First-principles data

Within r²SCAN, Pt5SiSb (space group P4/mmm) is found to have a net magnetization of 0.0 μB/atom.
Within HSE, zeta-niobium pentoxide is found to have a net magnetization of 0.0 μB/atom.
Within r²SCAN, Sr2La3N3H4 (space group I4/mmm) is found to have a net magnetization of 0.0 μB/atom.
C2TiV (space group R-3m, No. 166) was studied in r²SCAN, where its net magnetization equals 0.0 μB/atom.
Within GGA-PBEsol, KN3Ti2 (space group P-3m1, No. 164) is found to have a net magnetization of 0.0 μB/atom.
Within r²SCAN, BaCu2NaSb2 (space group P-3m1, No. 164) is found to have a net magnetization of 0.0 μB/atom.
Ca3NaO6Sb (space group R-3c, No. 167) was studied in r²SCAN, where its net magnetization equals 0.0 μB/atom.
Within r²SCAN+rVV10, half-Heusler BiRhZr is found to have a net magnetization of 0.0 μB/atom.
Bi2HgSe2Cl4 (space group P21/c) was studied in r²SCAN, where its net magnetization equals 0.0 μB/atom.
Br4Cl4PbSc2 (space group C2/m, No. 12) was studied in rev-vdW-DF2, where its net magnetization equals 0.0 μB/atom.
tin telluride (space group Pnma, No. 62) was studied in vdW-DF3-opt2, where its net magnetization equals 0.0 μB/atom.
Within r²SCAN, beta-SnF2 (space group P212121) is found to have a net magnetization of 0.0 μB/atom.
CuH2N (space group P21/m, No. 11) was studied in r²SCAN+rVV10, where its net magnetization equals 0.0 μB/atom.
Cl6Ra2Sr (space group P-62m, No. 189) was studied in r²SCAN+rVV10, where its net magnetization equals 0.0 μB/atom.
Within r²SCAN+rVV10, C2N2O (space group Cm, No. 8) is found to have a net magnetization of 0.0 μB/atom.
Within r²SCAN+rVV10, 2H-LiNbSe2 (space group P63/mmc, No. 194) is found to have a net magnetization of 0.0 μB/atom.
Mg2S4Ti (space group Cmmm, No. 65) was studied in HSE, where its net magnetization equals 0.0 μB/atom.
Within r²SCAN, Be2F5Rb (space group C2, No. 5) is found to have a net magnetization of 0.0 μB/atom.
BPt2 (space group P63/mmc, No. 194) was studied in r²SCAN+rVV10, where its net magnetization equals 0.0 μB/atom.
thallium dihydrogen phosphate (space group Pca21, No. 29) was studied in r²SCAN+rVV10, where its net magnetization equals 0.0 μB/atom.
Within r²SCAN+D4, Ho(NO3)3 (space group P21/c) (remark: 4f moments left out) is found to have a net magnetization of 0.0 μB/atom.
Cs2H2Pd (space group I4/mmm, No. 139) was studied in GGA-PBEsol, where its net magnetization equals 0.0 μB/atom.
K2SnTe2 (space group Immm, No. 71) was studied in r²SCAN+rVV10 (remark: the magnetic order is undecided), where its net magnetization equals 0.1 μB/atom.
Within r²SCAN, GeRuSc (space group P-62m, No. 189) is found to have a net magnetization of 0.0 μB/atom.